Computed values

When Ta4W2Ti3 (space group P-3m1) is calculated with MS0, the calculated energy band gap is 0.00 eV.
We ran vdW-DF2 on LuIn2Al (space group P4/mmm) (remark: without LO-TO splitting) and found that its top zone-centre optical mode is 158 cm-1.
We ran DFT (PBEsol) on BeZnSnSiP4 (space group I-4) (on the lattice of BeCdSnSiP4) and found that its calculated energy band gap is 0.77 eV.
We ran vdW-DF-cx on Ba$_{2}$Te$_{2}$SeS (space group P1, triclinic) ((001)-plane biaxial strain: -1.2%) and found that its calculated energy band gap is 0.60 eV.
When HfTaNbC$_{3}$ (space group Imm2, orthorhombic) (uniaxially strained by -0.5% along [100]) is calculated with DFT (PBEsol), the V/N is 11.3 A^3/atom.
We ran rSCAN on PbGe$_{2}$Br$_{6}$ (space group C2/m, monoclinic) and found that its calculated direct band gap is 2.544 eV.
When ordered Sn$_{0.25}$Si$_{0.75}$ (space group P$\bar{3}$m1, trigonal) is calculated with HSE06 hybrid DFT (remark: without LO-TO splitting), the top zone-centre optical mode is 490 cm-1.
We ran rVV10 on BaSn2I6 (space group R-3m) and found that its elastic stiffness c13 is 12.07 GPa, its elastic stiffness c33 is 21.14 GPa, its elastic stiffness c44 is 8.03 GPa and its Poisson's ratio ν$_{H}$ in the Hill approximation is 0.314.